Simulation summary

trigonal HfZrVN<sub>3</sub> in P3m1 by GGA-PBEsol (remark: not the ground state; doubtful; without LO-TO splitting) -> top zone-centre optical mode 572 cm-1
2H-TaS2 in P63/mmc by HSEsol -> theoretical band gap 0.00 eV
trigonal Al<sub>2</sub>PSb in P3m1, +2% (0001) biaxial strain by r²SCAN -> cell length a 4.183 Å, c-axis length 6.734 Å, mass density 3.363 g/cm3, mean NN distance 2.473 Å, shortest Sb nearest-neighbour distance 2.619 Å, maximum first-shell Sb–neighbour separation r<sub>max</sub> 2.674 Å
monoclinic Na<sub>2</sub>Ag<sub>3</sub>F<sub>4</sub>Br in Cm by HSE06 -> hole effective mass m<sub>h</sub>* harmonically averaged over directions 1.645 m_e